Zn(C2H5)2 on Ru(0001) with 9.8 preadsorbed O atoms per nm², 1.02 nm² cell | rev-vdW-DF2 (remark: it may split as it lands) | shortest bond from adsorbate H to surface Ru: 1.99 Å | longest Zn-C bond length within the adsorbate: 2.01 Å | longest C-C bond length within the adsorbate: 1.53 Å